non-crystalline Al₂O₃ with OH, rearranged, then with added HCl at an areal density of 3.6 nm⁻², recoil ejection of AlCl(OH2) from the surface, kick along the outward normal to the group AlCl(OH2) as a whole, which has 3 Al-O bonds to the surface and whose Al lies 1.47 Å below the highest atom, 1.11 nm² cell at 0 K, one trajectory after a recoil of 10.38 eV by r2SCAN molecular dynamics (remark: may be off, as the trajectory didn't conserve energy well; a learned potential made the glass) -> angle between the AlCl(OH)₂ velocity and the surface normal at the moment of escape 54 °, in-plane COM kinetic energy of the outgoing AlCl(OH)₂ as it escapes the surface 0.85 eV, kinetic energy of the AlCl(OH)₂ group about its centre of mass as it comes free 1.50 eV, kinetic energy in the slab upon escape of the AlCl(OH)₂ species 2.40 eV, largest displacement of any substrate atom when the AlCl(OH)₂ fragment breaks free of the surface 3.07 Å